Within DFT-r2SCAN, cubic SiC (3C, F-43m) with 3.7% of the carbon atoms replaced by phosphorus (1.8×10²¹ cm⁻³) (periodic neutral impurities, r2SCAN lattice of the undoped host, spin-orbit coupling neglected) (remark: not checked against measurements) is found to have a dopant scattering potential for electrons (rms matrix element times cell volume, between states 0.96 Å⁻¹ apart and 0.89 eV from the band edge) of 43 eV Å³. tetragonal SnO2 (P42/mnm) doped with 8.6×10²⁰ cm⁻³ Ti (3.12% of the Sn sites) (periodic neutral impurities, r2SCAN lattice of the undoped host, spin-orbit coupling neglected) was studied in LAK on r2SCAN geometries (remark: not checked against measurements), where its dopant scattering potential for electrons (rms matrix element times cell volume, between states 0.66 Å⁻¹ apart and 1.28 eV from the band edge) equals 65 eV Å³. Within LAK on r2SCAN geometries, bulk Si (Fd-3m) containing Sn_Si defects at a site fraction of 0.463% (2.3×10²⁰ cm⁻³) (periodic neutral impurities, r2SCAN lattice of the undoped host, spin-orbit coupling neglected) (remark: not checked against measurements) is found to have a dopant scattering potential for electrons (rms matrix element times cell volume, between states 0.39 Å⁻¹ apart and 0.00 eV from the band edge) of 7 eV Å³. Within DFT-r2SCAN, P6_3mc ZnO with a substitutional Hf_Zn concentration of 5.9×10²⁰ cm⁻³ (1.39% of Zn sites) (periodic neutral impurities, r2SCAN lattice of the undoped host, spin-orbit coupling neglected) (remark: not checked against measurements) is found to have a dopant scattering potential for electrons (rms matrix element times cell volume, between states 0.40 Å⁻¹ apart and 0.54 eV from the band edge) of 77 eV Å³. Within DFT-r2SCAN, 4H-SiC (P63mc) with P on 1.56% of the Si sites (7.6×10²⁰ cm⁻³) (periodic array of neutral dopants, site beside 4 C (quasi-cubic), at the undoped r2SCAN lattice, site symmetry 3m, no spin-orbit coupling) (remark: not checked against measurements; another form is close in energy, and other methods may prefer it) is found to have a dopant scattering potential for electrons (rms matrix element times cell volume, between states 1.18 Å⁻¹ apart and 0.00 eV from the band edge) of 18 eV Å³.